First-principles data

Al2AsSb [R3m], +2% strain applied along the [11-20] axis / DFT (PBE) / lowest Γ-point phonon frequency excluding acoustic modes (imaginary reported as negative): 59.13 cm⁻¹
Fe2MnPd3Ni2 [Amm2] / PET-OMat-S (machine-learned potential) (remark: not the ground state) / lowest Γ-point phonon frequency excluding acoustic modes (imaginary reported as negative): 84.80 cm⁻¹
ZrPdS4 [P2/m] / r2SCAN+rVV10 / lowest Γ-point phonon frequency excluding acoustic modes (imaginary reported as negative): -76.85 cm⁻¹
MoSSe, sheet, +3% biaxial strain in its plane / Stillinger-Weber (force field) / lowest Γ-point phonon frequency excluding acoustic modes (imaginary reported as negative): 200.6 cm⁻¹